Simulation summary

At the optB88-vdW//rev-vdW-DF2 level, an adlayer of vtms on Al/Cu-terminated η2-CuAl(001) (axes b < c < a) (1.48 nm² cell, vtms: vinyltrimethylsilane, SiC5H12) (remark: not checked against measurements) shows an integral adsorption energy per adsorbate at 0.7 nm⁻² (negative if bound) of -1.78 eV, an integral adsorption energy per adsorbate at 1.4 nm⁻² (negative if bound) of -1.81 eV, an integral adsorption energy per adsorbate at 2.0 nm⁻² (negative if bound) of -1.76 eV and an integral adsorption energy per adsorbate at 2.7 nm⁻² (negative if bound) of -1.63 eV. At the r2SCAN+rVV10//rev-vdW-DF2 level, the CH₃ adlayer on the Al-terminated Ni₂Al₃(10-11) surface (supercell area of 1.21 nm²) (remark: not checked against measurements) shows an integral adsorption energy per adsorbate at 0.8 nm⁻² (negative if bound) of -2.53 eV, an integral adsorption energy per adsorbate at 4.1 nm⁻² (negative if bound) of -2.44 eV, an integral adsorption energy per adsorbate at 5.8 nm⁻² (negative if bound) of -2.32 eV, an integral adsorption energy per adsorbate at 8.3 nm⁻² (negative if bound) of -2.20 eV, an integral adsorption energy per adsorbate at 9.1 nm⁻² (negative if bound) of -2.04 eV and an integral adsorption energy per adsorbate at 9.9 nm⁻² (negative if bound) of -1.92 eV.